compound	system	theory	remark	activation barrier [eV]	E_b,rev referenced to the adsorbed products [eV]	overall activation energy, largest rise from any state to a later one, with desorption included [eV]
hydroxylated monoclinic HfO2(001), with 7.6 bridging OH per nm²	reaction O-H* + (O)2Hf(NEtMe)2* → (O)3Hf(NEtMe)* + HNEtMe (later ligand exchange; following O-H* + Hf(NEtMe)4 → O-Hf(NEtMe)3* + HNEtMe and then O-H* + O-Hf(NEtMe)3* → (O)2Hf(NEtMe)2* + HNEtMe; the grafted Hf is bonded to three O of the surface), 1.06 nm² cell	rev-vdW-DF2//r2SCAN+rVV10	r2SCAN+rVV10 missed its lab check on barriers; may be largely strain	0.66	1.21	1.14